First-principles data

Calculations on an O vacancy with 2 N in place of 2 O beside it near the interface of orthorhombic Hf0.5Zr0.5O2(100) on amorphous SiO2 (0.3 Å into the orthorhombic Hf0.5Zr0.5O2 from interface 1) with HSE06 (remark: one site in one model; the defect moves or rebonds away from this site; this method missed its lab check) yield an ε(+6/+5) above the valence band of orthorhombic-phase Hf0.5Zr0.5O2 of 1.04 eV.